{"compound": "SrRh₂Sn₂", "space_group": "P4/nmm", "method": "r2SCAN+rVV10, with independent particles", "film's extinction coefficient k at 193 nm": 1.47, "film's refractive index n at 193 nm": 1.67}
{"compound": "MgPtGa₄", "space_group": "I4/mcm", "method": "r2SCAN+rVV10", "net magnetic moment [μB per atom]": 0.00}
{"compound": "luzonite (Cu₃AsS₄)", "method": "r2SCAN+rVV10", "formation energy [eV per atom]": -0.29, "measured": "Cu3AsS4 (enargite, Pmn21): formation enthalpy -179 kJ/mol (298.15 K)"}
{"compound": "Zn₂Al₂S₅", "space_group": "P2₁", "method": "hybrid DFT (HSE06)", "computed least direct gap [eV]": 4.23, "density [g/cm³]": 3.02, "energy above competing phases [meV/atom]": 21}
{"compound": "Ho2NiMnO6", "space_group": "P21/c", "method": "r2SCAN+U", "bulk modulus [GPa]": 200}
{"compound": "rhombohedral tetraaluminium tricarbide", "space_group": "R-3m", "system": "gap: HSE06, wavelength: 248, period: 100, width: 30, height: 300", "method": "Meep, on r2SCAN with the gap of HSE06", "wire-grid extinction ratio at 248 nm [dB]": 33.0, "wire-grid transmittance at 248 nm [%]": 2}
{"compound": "Ti2V", "space_group": "I4/mmm", "method": "r2SCAN, with independent particles", "film's extinction coefficient k at 365 nm": 3.03, "film's refractive index n at 365 nm": 3.22}
{"compound": "Ca3TlN", "space_group": "Pm-3m", "method": "DFT (r2SCAN)", "formation energy [eV per atom]": -0.76}